With DFT (PBEsol), we obtain for LaGd5PtMg2 (Amm2) a mean distance from Gd to its 2 nearest neighbours of 3.122 Å.